Task: estimate the scalar-relativistic LDA result for the isolated neutral Se–Cd diatomic system (zero of energy at infinitely separated atoms, lowest electronic state obtained) (remark: not checked against measurements).
Answer: interaction energy (1.3 Å apart) 43.47 eV, interaction energy (1.4 Å apart) 27.25 eV, interaction energy (1.5 Å apart) 16.74 eV, interaction energy (1.6 Å apart) 9.849 eV, interaction energy (1.8 Å apart) 2.385 eV and interaction energy (2 Å apart) -0.635 eV

Task: estimate the scalar-relativistic Hartree-Fock result for an isolated pair of neutral H and Rb atoms (lowest electronic state found, relative to the separate atoms) (remark: not checked against measurements).
Answer: interaction energy (0.05 Å apart) 7145.0 eV, interaction energy (0.07 Å apart) 4478.9 eV, interaction energy (0.1 Å apart) 2631.8 eV, interaction energy (0.125 Å apart) 1836.3 eV, interaction energy (0.15 Å apart) 1337.1 eV and interaction energy (0.2 Å apart) 770.8 eV

Q: What does scalar-relativistic LDA give for the isolated neutral Si–Pb diatomic system (zero of energy at infinitely separated atoms, lowest electronic state obtained) (remark: not checked against measurements)?
A: The interaction energy (0.6 Å apart) is 948.9 eV, the interaction energy (0.7 Å apart) is 571.9 eV, the interaction energy (0.8 Å apart) is 350.4 eV and the interaction energy (0.9 Å apart) is 215.8 eV.

Q: What does scalar-relativistic PBE0 give for the isolated neutral Ne–Ag diatomic system (zero of energy at infinitely separated atoms, lowest electronic state obtained) (remark: not checked against measurements)?
A: The interaction energy (0.2 Å apart) is 8720.5 eV, the interaction energy (0.25 Å apart) is 5364.7 eV, the interaction energy (0.3 Å apart) is 3506.6 eV, the interaction energy (0.35 Å apart) is 2423.0 eV, the interaction energy (0.4 Å apart) is 1744.2 eV and the interaction energy (0.45 Å apart) is 1271.6 eV.

Task: estimate the scalar-relativistic Hartree-Fock result for the isolated neutral Pd–Sb diatomic system (zero of energy at infinitely separated atoms, lowest electronic state obtained) (remark: not checked against measurements).
Answer: interaction energy (0.35 Å apart) 8927.0 eV, interaction energy (0.4 Å apart) 6169.2 eV, interaction energy (0.45 Å apart) 4466.5 eV, interaction energy (0.5 Å apart) 3330.3 eV, interaction energy (0.6 Å apart) 1902.9 eV and interaction energy (0.7 Å apart) 1095.3 eV

Q: What does scalar-relativistic CCSD(T) give for the isolated neutral Li–Pb diatomic system (zero of energy at infinitely separated atoms, lowest electronic state obtained) (remark: not checked against measurements)?
A: The interaction energy (0.4 Å apart) is 797.1 eV, the interaction energy (0.45 Å apart) is 578.0 eV, the interaction energy (0.5 Å apart) is 429.8 eV and the interaction energy (0.6 Å apart) is 253.5 eV.

Task: estimate the scalar-relativistic PBE0 result for an isolated pair of neutral C and P atoms (lowest electronic state found, relative to the separate atoms) (remark: not checked against measurements).
Answer: interaction energy (1.3 Å apart) -2.670 eV and interaction energy (1.4 Å apart) -4.557 eV

Q: What does scalar-relativistic CCSD(T) give for an isolated pair of neutral Ne and Cu atoms (lowest electronic state found, relative to the separate atoms) (remark: not checked against measurements)?
A: The interaction energy (0.15 Å apart) is 9822.8 eV, the interaction energy (0.2 Å apart) is 5586.2 eV, the interaction energy (0.25 Å apart) is 3527.1 eV, the interaction energy (0.3 Å apart) is 2373.0 eV, the interaction energy (0.35 Å apart) is 1593.0 eV and the interaction energy (0.4 Å apart) is 1093.9 eV.

Q: What does scalar-relativistic r2SCAN give for the isolated neutral Ca–Kr diatomic system (zero of energy at infinitely separated atoms, lowest electronic state obtained) (remark: not checked against measurements)?
A: The interaction energy (3.25 Å apart) is 0.188 eV, the interaction energy (3.5 Å apart) is 0.122 eV, the interaction energy (3.75 Å apart) is 0.075 eV and the interaction energy (4 Å apart) is 0.043 eV.

Task: estimate the scalar-relativistic Hartree-Fock result for an isolated pair of neutral H and Ag atoms (lowest electronic state found, relative to the separate atoms) (remark: not checked against measurements).
Answer: interaction energy (0.05 Å apart) 8840.1 eV, interaction energy (0.07 Å apart) 5522.1 eV, interaction energy (0.1 Å apart) 3214.0 eV, interaction energy (0.125 Å apart) 2220.1 eV, interaction energy (0.15 Å apart) 1611.0 eV and interaction energy (0.2 Å apart) 948.8 eV

Task: estimate the scalar-relativistic r2SCAN result for the isolated neutral O–Ar diatomic system (zero of energy at infinitely separated atoms, lowest electronic state obtained) (remark: not checked against measurements).
Answer: interaction energy (1.4 Å apart) 3.022 eV, interaction energy (1.5 Å apart) 2.193 eV, interaction energy (1.6 Å apart) 1.812 eV, interaction energy (1.8 Å apart) 1.710 eV, interaction energy (2 Å apart) 0.821 eV and interaction energy (2.2 Å apart) 0.344 eV

Q: What does scalar-relativistic ωB97M-V give for an isolated pair of neutral Te and Ba atoms (lowest electronic state found, relative to the separate atoms) (remark: not checked against measurements)?
A: The interaction energy (1.4 Å apart) is 79.68 eV, the interaction energy (1.5 Å apart) is 56.70 eV, the interaction energy (1.6 Å apart) is 40.14 eV, the interaction energy (1.8 Å apart) is 19.63 eV, the interaction energy (2 Å apart) is 8.367 eV and the interaction energy (2.2 Å apart) is 2.122 eV.

Task: estimate the scalar-relativistic PBE0 result for the isolated neutral N–As diatomic system (zero of energy at infinitely separated atoms, lowest electronic state obtained) (remark: not checked against measurements).
Answer: interaction energy (1.5 Å apart) -4.283 eV

Q: What does scalar-relativistic MP2 give for the isolated neutral Ar–Zn diatomic system (zero of energy at infinitely separated atoms, lowest electronic state obtained) (remark: not checked against measurements)?
A: The interaction energy (1.8 Å apart) is 4.197 eV, the interaction energy (2 Å apart) is 2.343 eV, the interaction energy (2.2 Å apart) is 1.352 eV, the interaction energy (2.4 Å apart) is 0.779 eV, the interaction energy (2.6 Å apart) is 0.438 eV and the interaction energy (2.8 Å apart) is 0.233 eV.

Task: estimate the scalar-relativistic MP2 result for an isolated pair of neutral Ne and Mg atoms (lowest electronic state found, relative to the separate atoms) (remark: not checked against measurements).
Answer: interaction energy (0.35 Å apart) 842.0 eV, interaction energy (0.4 Å apart) 595.0 eV, interaction energy (0.45 Å apart) 433.3 eV, interaction energy (0.5 Å apart) 325.2 eV, interaction energy (0.6 Å apart) 200.9 eV and interaction energy (0.7 Å apart) 139.4 eV

Task: estimate the scalar-relativistic CCSD(T) result for the isolated neutral He–Sr diatomic system (zero of energy at infinitely separated atoms, lowest electronic state obtained) (remark: not checked against measurements).
Answer: interaction energy (1.3 Å apart) 9.074 eV, interaction energy (1.4 Å apart) 6.414 eV, interaction energy (1.5 Å apart) 4.541 eV, interaction energy (1.6 Å apart) 3.237 eV, interaction energy (1.8 Å apart) 1.718 eV and interaction energy (2 Å apart) 1.002 eV

Q: What does scalar-relativistic ωB97M-V give for the isolated neutral Mo–Te diatomic system (zero of energy at infinitely separated atoms, lowest electronic state obtained) (remark: not checked against measurements)?
A: The interaction energy (0.8 Å apart) is 620.6 eV, the interaction energy (0.9 Å apart) is 392.0 eV, the interaction energy (1 Å apart) is 257.4 eV, the interaction energy (1.1 Å apart) is 171.7 eV, the interaction energy (1.2 Å apart) is 115.1 eV and the interaction energy (1.3 Å apart) is 77.36 eV.

Q: What does scalar-relativistic Hartree-Fock give for the isolated neutral Ge–In diatomic system (zero of energy at infinitely separated atoms, lowest electronic state obtained) (remark: not checked against measurements)?
A: The interaction energy (0.3 Å apart) is 9597.0 eV, the interaction energy (0.35 Å apart) is 6442.7 eV, the interaction energy (0.4 Å apart) is 4543.2 eV, the interaction energy (0.5 Å apart) is 2300.2 eV, the interaction energy (0.6 Å apart) is 1255.5 eV and the interaction energy (0.7 Å apart) is 746.9 eV.

Task: estimate the scalar-relativistic LDA result for the isolated neutral O–Cu diatomic system (zero of energy at infinitely separated atoms, lowest electronic state obtained) (remark: not checked against measurements).
Answer: interaction energy (0.125 Å apart) 11075.6 eV, interaction energy (0.15 Å apart) 7980.2 eV, interaction energy (0.2 Å apart) 4514.2 eV, interaction energy (0.25 Å apart) 2804.1 eV, interaction energy (0.3 Å apart) 1875.4 eV and interaction energy (0.35 Å apart) 1304.6 eV

Task: estimate the scalar-relativistic CCSD(T) result for the isolated neutral Cr–Pb diatomic system (zero of energy at infinitely separated atoms, lowest electronic state obtained) (remark: not checked against measurements).
Answer: interaction energy (0.6 Å apart) 1390.0 eV, interaction energy (0.7 Å apart) 786.2 eV, interaction energy (0.8 Å apart) 468.2 eV and interaction energy (0.9 Å apart) 293.3 eV

Q: What does scalar-relativistic ωB97M-V give for an isolated pair of neutral Ca and Mn atoms (lowest electronic state found, relative to the separate atoms) (remark: not checked against measurements)?
A: The interaction energy (0.5 Å apart) is 964.6 eV, the interaction energy (0.6 Å apart) is 534.9 eV, the interaction energy (0.7 Å apart) is 291.1 eV, the interaction energy (0.8 Å apart) is 169.0 eV, the interaction energy (0.9 Å apart) is 105.1 eV and the interaction energy (1 Å apart) is 66.74 eV.

Task: estimate the scalar-relativistic LDA result for the isolated neutral Ta–Re diatomic system (zero of energy at infinitely separated atoms, lowest electronic state obtained) (remark: not checked against measurements).
Answer: interaction energy (1 Å apart) 258.6 eV

Task: estimate the scalar-relativistic LDA result for the isolated neutral He–O diatomic system (zero of energy at infinitely separated atoms, lowest electronic state obtained) (remark: not checked against measurements).
Answer: interaction energy (2 Å apart) 0.002 eV, interaction energy (2.2 Å apart) -0.026 eV and interaction energy (2.4 Å apart) -0.029 eV

Q: What does scalar-relativistic ωB97M-V give for the isolated neutral Mn–Ba diatomic system (zero of energy at infinitely separated atoms, lowest electronic state obtained) (remark: not checked against measurements)?
A: The interaction energy (0.7 Å apart) is 657.4 eV, the interaction energy (0.8 Å apart) is 405.5 eV, the interaction energy (0.9 Å apart) is 249.1 eV, the interaction energy (1 Å apart) is 153.8 eV, the interaction energy (1.1 Å apart) is 97.75 eV and the interaction energy (1.2 Å apart) is 63.62 eV.